{"compound": "F-43m SiGe containing 7.3×10²⁰ cm⁻³ of In_Ge defects (3.12% of Ge sites)", "system": "ordered alloy, neutral dopants in a periodic supercell, undoped r2SCAN lattice parameters, without SOC", "method": "LAK on r²SCAN geometries", "remark": "not checked against measurements", "rms hole–defect scattering matrix element of the dopant multiplied by supercell volume Ω, for q = 0.57 Å⁻¹ at 0.34 eV from the valence band maximum [eV Å³]": 120}
{"compound": "GaN (P63mc) with Zn on 2.08% of the Ga sites (9.2×10²⁰ cm⁻³)", "system": "periodic array of neutral dopants, at the undoped r2SCAN lattice, no spin-orbit coupling", "method": "LAK on r²SCAN geometries", "remark": "not checked against measurements", "rms hole–defect scattering matrix element of the dopant multiplied by supercell volume Ω, for q = 0.61 Å⁻¹ at 0.17 eV from the valence band maximum [eV Å³]": 59}
{"compound": "InAs (F-43m) with a substitutional germanium concentration of 1.1×10²¹ cm⁻³ (6.25% of the arsenic sublattice)", "system": "regular array of uncharged dopant atoms, r2SCAN+rVV10-optimized cell of the undoped host, spin-orbit effects omitted", "method": "r²SCAN", "remark": "not checked against measurements", "rms hole–defect scattering matrix element of the dopant multiplied by supercell volume Ω, for q = 0.73 Å⁻¹ at 0.26 eV from the valence band maximum [eV Å³]": 120}
{"compound": "F-43m GaAs containing 6.9×10²⁰ cm⁻³ of Mg_Ga defects (3.12% of Ga sites)", "system": "periodic dopants in the neutral charge state, lattice vectors of the r2SCAN-relaxed undoped host, spin-orbit effects omitted", "method": "HSE06 on r²SCAN geometries", "remark": "not checked against measurements", "rms hole–defect scattering matrix element of the dopant multiplied by supercell volume Ω, for q = 0.55 Å⁻¹ at 0.27 eV from the valence band maximum [eV Å³]": 40}
{"compound": "Mg-doped GaN (P63mc, 6.25% of Ga sites substituted, 2.7×10²¹ cm⁻³)", "system": "periodic dopants in the neutral charge state, lattice vectors of the r2SCAN-relaxed undoped host, spin-orbit effects omitted", "method": "LAK on r²SCAN geometries", "remark": "not checked against measurements", "rms hole–defect scattering matrix element of the dopant multiplied by supercell volume Ω, for q = 0.61 Å⁻¹ at 0.17 eV from the valence band maximum [eV Å³]": 19}
{"compound": "c-Ge (Fd-3m) at a substitutional In doping level of 2.0×10²⁰ cm⁻³ (atomic fraction 0.463%)", "system": "neutral dopants on a regular lattice, r2SCAN cell of the dopant-free crystal, SOC off, L valley used for the CBM", "method": "r²SCAN", "remark": "not checked against measurements", "rms hole–defect scattering matrix element of the dopant multiplied by supercell volume Ω, for q = 0.37 Å⁻¹ at 0.16 eV from the valence band maximum [eV Å³]": 120}
{"compound": "Si3Ge (P-4m2) with a substitutional Al concentration of 7.5×10²⁰/cm³ (6.25% of Ge lattice sites)", "system": "ordered alloy, neutral dopants in a periodic supercell, undoped r2SCAN lattice parameters, without SOC", "method": "HSE06 on r²SCAN geometries", "remark": "not checked against measurements", "rms hole–defect scattering matrix element of the dopant multiplied by supercell volume Ω, for q = 0.57 Å⁻¹ at 0.32 eV from the valence band maximum [eV Å³]": 81}
{"compound": "Si3Ge (P-4m2) with a substitutional Al concentration of 2.5×10²⁰/cm³ (0.694% of Si lattice sites)", "system": "ordered alloy, periodic array of neutral dopants, site beside 2 Si and 2 Ge, at the undoped r2SCAN lattice, site symmetry mm2, no spin-orbit coupling", "method": "TASK on r²SCAN geometries", "remark": "not checked against measurements; another form is close in energy, and other methods may prefer it", "rms hole–defect scattering matrix element of the dopant multiplied by supercell volume Ω, for q = 0.40 Å⁻¹ at 0.08 eV from the valence band maximum [eV Å³]": 210}
{"compound": "SiGe (F-43m) with a substitutional indium concentration of 1.5×10²¹ cm⁻³ (6.25% of the silicon sublattice)", "system": "ordered alloy, neutral dopants in a periodic supercell, undoped r2SCAN lattice parameters, without SOC", "method": "TASK on r²SCAN geometries", "remark": "not checked against measurements", "rms hole–defect scattering matrix element of the dopant multiplied by supercell volume Ω, for q = 0.80 Å⁻¹ at 0.36 eV from the valence band maximum [eV Å³]": 150}
{"compound": "2H-WS2 (P63/mmc) with a substitutional Ta_W density of 3.7×10²⁰ cm⁻³ (2% of the W sublattice)", "system": "periodically doped bulk layered solid, neutral dopants, cell held at the pristine r2SCAN+rVV10 size and shape, no spin-orbit interaction", "method": "TASK on r²SCAN+rVV10 geometries", "remark": "not checked against measurements", "rms hole–defect scattering matrix element of the dopant multiplied by supercell volume Ω, for q = 0.46 Å⁻¹ at 0.34 eV from the valence band maximum [eV Å³]": 130}
{"compound": "F-43m InP containing 6.1×10²⁰ cm⁻³ of Mg_In defects (3.12% of In sites)", "system": "regular array of uncharged dopant atoms, r2SCAN+rVV10-optimized cell of the undoped host, spin-orbit effects omitted", "method": "LAK on r²SCAN geometries", "remark": "not checked against measurements", "rms hole–defect scattering matrix element of the dopant multiplied by supercell volume Ω, for q = 0.53 Å⁻¹ at 0.23 eV from the valence band maximum [eV Å³]": 19}
{"compound": "SiGe (F-43m) with a substitutional indium concentration of 1.5×10²¹ cm⁻³ (6.25% of the germanium sublattice)", "system": "ordered alloy, neutral dopants in a periodic supercell, undoped r2SCAN lattice parameters, without SOC", "method": "HSE06 on r²SCAN geometries", "remark": "not checked against measurements", "rms hole–defect scattering matrix element of the dopant multiplied by supercell volume Ω, for q = 0.80 Å⁻¹ at 0.36 eV from the valence band maximum [eV Å³]": 140}